DFT results

We ran DFT-PBEsol on an ultrathin sheet of Ga2Se2Te (keeping the Sb2Se2Te lattice) (remark: doubtful) and found that its workfunction is 5.9 eV. When an ultrathin sheet of TaVNb2S8 (isotropic in-plane strain of +2.4%) is calculated with DFT-PBEsol, the workfunction is 5.5 eV.